DFT results

We ran RPBE on the (010) surface plane of yttrium tantalum silicide YTaSi2 [Pmc2_1] (15.9 Å thick film) and found that its WF is 3.1 eV.

We ran DFT-PBE on an AlB2-type VB2(11-20) slab [P6/mmm] (7.5 Å thick film) and found that its WF is 5.2 eV. When VB2 (P6/mmm) is measured, the work function is 3.88 eV (probably effective work function, type uncertain, thermionic emission).